Calculated properties

Crystal; Symmetry; System; Theory; Remark; Result
bare Mo(110) surface; -; band of the Ti-Cl stretch of Cl bonded to Mo and Ti (one mode per cell) at the reacting site after the step TiCl3* → TiCl2* + Cl* (earlier: TiCl4 dissociates at its bond to Cl), lateral cell size 1.1 nm²; rev-vdW-DF2; the product may have lower forms; mean internuclear distance r of the bonds taking part in the stretch 2.325 Å
hexagonal niobium disilicide; #180; Pd in solid solution, chemical-potential range limited by precipitation of the pure elements or by vacancies forming spontaneously, without other compounds as competing phases; PBEsol on r2SCAN geometries; the same calculation in r2SCAN missed its lab check; "equilibrium activation energy Q for diffusion via Si vacancies in the Nb-rich limit, measured from its lowest-energy site 2.43 eV; equilibrium Ea for Si-vacancy-assisted diffusion from the ground-state site, Si-rich 4.79 eV"
intact Si-O bond near the Si4O5N2/Si interface on the (001) face; -; 1.4 Å into the amorphous Si4O5N2 from interface 1, total charge 0, reaction: among the atoms of Si-O + HF, a step that breaks F-H and forms Si-F and O-H; r2SCAN + harmonic transition-state theory; "one path at one site in one model; a more direct path may be much lower; only H's modes are counted; no tunnelling; not checked against measurements"; "forward-rate isotope ratio, H over D, at T = 125 °C 3.1; forward-rate isotope ratio, H over D, at T = 400 °C 2.1; reverse-rate isotope ratio, H over D, at T = 125 °C 3.3; reverse-rate isotope ratio, H over D, at T = 400 °C 2.2"
alpha-quartz SiO2; P3221; Sn on Si's site next to Sn on Si's site, charge -1, spin 1/2, about C1 symmetry, nucleus: Sn with 4 O at 1.93 to 1.97 Å, part of the defect, 1.97 Å from the atom with the most spin; PBEsol on HSE06 geometries; a lower, rearranged state exists; local spin population from Voronoi analysis 0.138 electrons
aqueous reaction of HF with SiF3–NHSiH3 (a molecular model of silicon nitride) to cleave the Si–N linkage; -; associative pathway, 4 additional explicit waters, etchant concentration 1 mol/L; ωB97M-V/SMD//B3LYP-D4; "this method missed its lab check; ωB97M-V's Si-N barriers are far below those from measured etch rates"; "Δ‡G at 25 °C (greatest increase from the reactants or any preceding local minimum) 45.9 kJ mol⁻¹; common logarithm of the transition-state theory (TST) rate per bond per second in 1 molar etchant at 25 °C 4.7"
gaseous Mo(CO)2(NO); -; name: dicarbonyl(nitrosyl)molybdenum; G0W0@ωB97X-D3(BJ)//ωB97X-D3(BJ); not checked against measurements; "EB of occupied level 13 (numbered from the HOMO, degenerate levels grouped) 20.8 eV; EB of occupied level 14 (numbered from the HOMO, degenerate levels grouped) 21.4 eV; EB of occupied level 15 (numbered from the HOMO, degenerate levels grouped) 33.9 eV; EB of occupied level 16 (numbered from the HOMO, degenerate levels grouped) 34.8 eV"
corundum (alumina); -; germanium incorporated on the aluminum sublattice complexed with magnesium incorporated on the aluminum sublattice, ground-state configuration in each charge state; DFT-HSE06; "the supercell may bias an open shell's anisotropy; it may have changed its form; not checked against measurements"; CTL (+1/0) referenced to the valence band edge, -2% in-plane biaxial strain on (001) 0.190 eV
beta-Si3N4 (0001) (clean surface); -; "surface Si atom (bonded to 4 N; 0.6 Å below the adsorbate-free surface's top heavy atom) beside reacted MoF6 (split into F3Mo (on N) and 3 × F (on Si)), adsorbate coverage of 0.67 per nm²"; PBEsol ΔSCF on r2SCAN+rVV10 geometries; "its lab check passed, but had no case like this; the surface is metastable, as it has a lower form; other products may be lower"; "binding energy Eb of the silicon 2p3/2 level with respect to the vacuum level of the surface without adsorbates (calibrated to one measured line) 107.49 eV; Si 2p3/2 binding energy shift relative to the substrate peak 0.76 eV"
Pt monomer at an A step (square microfacet) on Ti(0001); -; -; RPBE; the same calculation in r2SCAN+rVV10 missed its lab check on barriers; "Ed on the upper terrace (hop mechanism) 0.246 eV; barrier to adatom hopping along the ascending step edge, on the lower terrace side 0.392 eV; downhill hopping barrier across the step, from the upper edge 1.167 eV; saddle-point energy for hopping down the step relative to the terrace-diffusion saddle point 0.908 eV; step-descent barrier by exchange, from the upper step edge 0.629 eV; EES (exchange), descent saddle relative to terrace saddle 0.370 eV"
bare (10-10) surface of AlN; -; ordered monolayer of the phosphonic acid C11H26NO3P (R-PO(OH)2 → RPO3H* + H*, R = 11-aminoundecyl, H* on a surface anion), 2.59 molecules/nm², 2 per cell; optB88-vdW on rev-vdW-DF2 geometries; "not checked against measurements; protons moved, so the layer isn't quite the equation's product"; reaction energy per molecule relative to the uncoated surface and gas-phase molecules (negative = favorable) -7.86 eV
pristine Ir(111); -; "surface Ir atom (bonded to 9 Ir, and to C of the adsorbate; 0.1 Å above the adsorbate-free surface's top heavy atom; one of 2 alike) beside intact adsorbed CH2, adsorbate coverage of 0.98 per nm²"; PBEsol ΔSCF on r2SCAN+rVV10 geometries; at best metastable, as a reacted form is lower; "EB(Ir 4f7/2) (EF = 0, calibrated to one experimental line) 60.52 eV; Ir 4f7/2 binding energy shift relative to the substrate peak -0.29 eV"
O-site F dopant in amorphous InGaZnO (In/Ga/Zn = 5/1/6); -; averaged over sites; HSE06 (relaxed in HSE06); "a learned potential made the glass; not checked against measurements; some of the neutral vacancies are shallow in r2SCAN, and may ionise in a larger cell"; Fermi level, counted upwards from the conduction band minimum, at which the ion takes two electrons and parts into a neutral O vacancy and a distant ion (charge +1) 0.57 eV
amorphous 2:1:1 indium-gallium-zinc oxide; -; "O atom (of a hydroxyl; neighbours Zn at 2.00 Å (which has 4 O), In at 2.26 Å (5 O), In at 2.40 Å (5 O); H at 0.983 Å; 0.98 Å from the defect) at interstitial H (charge +1; as a hydroxyl; nearest metals Zn at 2.6 Å, In at 2.7 Å, In at 3.0 Å, In at 3.0 Å and In at 3.0 Å), broadening of 1 eV, energy axis shifted so the ZnO peak matches experiment"; r2SCAN with a full core hole; "not checked against measurements; a learned potential made the glass; includes a lasting rearrangement of the glass"; O K-edge XAS cross section at the maximum of the sole peak 1.45 Mb
the reaction SiH3CH3* → SiH2CH3* + H* on Si-terminated tetragonal MoSi2(112) precovered with 4.0 N(CH3)2 per nm²; -; 1.24 nm² cell; rev-vdW-DF2; "the barrier may be too high, as the path starts above the reactants' lowest state; the saddle has no imaginary mode on a rigid slab; the barrier may be too low, as DFT didn't follow the whole path"; "r(Si···H) of the scissile bond in the transition structure 1.94 Å; Bader charge on the adsorbate in the transition state (net) -0.43 e; zero-point energy contribution to the forward activation barrier -0.04 eV"
a Si vacancy near the interface of SiO2 on 4H-SiC(11-20); -; 5.3 Å into the 4H-SiC from interface 1, at a site bonded to 4 C; DFT-r2SCAN; "one site in one model; the same calculation in HSE06 missed its lab check"; "E(-1/-2) − EV in terms of the 4H-SiC valence band edge 2.00 eV; E(-2/-3) − EV in terms of the 4H-SiC valence band edge 2.39 eV"
amorphous In-Ga oxide (In:Ga = 2:1); -; O atom (bonded to 3 In and 1 Ga at 1.89 to 2.41 Å), defect-free, quenched sample 3; r2SCAN with semicore states; "such values missed their lab check; a learned potential made the glass"; C_Q (e²qQ/h) of ¹⁷O 2.87 MHz
Ta at the coincidence interface of Cu(111) with Ta-terminated trigonal Ta2N(0001); -; solute on an Cu site 1.0 Å from the interface, one per 0.72 nm², 13:9 cell match, 13.9° rotation, Ta2N strain -1.2% and -1.2%; DFT-r2SCAN; "not checked against measurements; an idealized interface, with no sites tried inside the Ta2N"; impurity segregation energy with respect to the substitutional position in bulk Cu (negative = attractive) -0.54 eV
cubic ZnS (F-43m) with I on 3.12% of the S sites (8.0×10²⁰ cm⁻³); -; periodic array of neutral dopants, at the undoped r2SCAN lattice, no spin-orbit coupling; TASK on r2SCAN geometries; not checked against measurements; computed undoped band-gap energy Eg0 3.821 eV
Pb2ZrTiO6; R3m; Re on Ti's site; DFT-r2SCAN; the spin is unsure; "number of singly occupied orbitals in the +3 charge state 0.0; number of singly occupied orbitals in the +2 charge state 1; number of singly occupied orbitals in the +1 charge state 2; number of singly occupied orbitals in the 0 charge state 3; number of singly occupied orbitals in the -1 charge state 0.0"
Mg-doped tetragonal (P42/nmc) Hf0.5Zr0.5O2 with Mg on 6.25% of cation sites and compensating vacancies on 3.12% of O sites; -; εxx = εyy = -2% referred to the polar phase's (111) plane, this phase's own lowest-energy orientation, one SQS realization, Hf15Zr15Mg2O62; DFT-PBEsol; "not checked against measurements; the tetragonal cell is distorted, and is tetragonal only on average"; mean optical dielectric constant 5.15
amorphous In-Ga oxide (In:Ga = 3:1); -; "O atom (bonded to 2 In and 1 Ga; 3.12 Å from the defect) at an O vacancy (charge 0; the missing O was bonded to 2 In and 1 Ga; nearest metals In at 1.6 Å, Ga at 1.6 Å, In at 2.3 Å, In at 3.2 Å and Ga at 3.5 Å)"; HSE06 on r2SCAN geometries; "such values missed their lab check; a learned potential made the glass"; C_Q (e²qQ/h) of ¹⁷O 3.43 MHz
bare monoclinic ZrO2(-111); -; "C atom (in C9H21O3Ti; bonded to H, O and 2 C; one of 3 alike) of reacted Ti(OiPr)4 (split into C9H21O3Ti (on O and Zr) and C3H7O (on Zr)), coverage 0.56 per nm²"; r2SCAN+rVV10; other products may be lower; "d_C-H 1.09 Å; d_C-O 1.46 Å; C–C bond length 1.52 Å; z − z(top heavy atom of the adsorbate-free surface) 2.1 Å"
SiH2I2 adsorbed on Si-terminated MnP-type RhSi(011) (axes b < a < c) precovered with 4.4 CH2CHCH2 per nm²; -; simulation cell of 1.58 nm² in the surface plane; r2SCAN+rVV10//rev-vdW-DF2; "the same calculation in rev-vdW-DF2 missed its lab check on clean surfaces; an adsorbed state may be short-lived; it may split as it lands; it binds differently on the clean surface"; shift in adsorption energy vs. the clean surface (positive if weaker) 0.32 eV
rock-salt TaC; Fm-3m; P on Ta's site; DFT-r2SCAN; not checked against measurements; principal value of the isotropic elastic dipole tensor, P (positive = expansive) -6.4 eV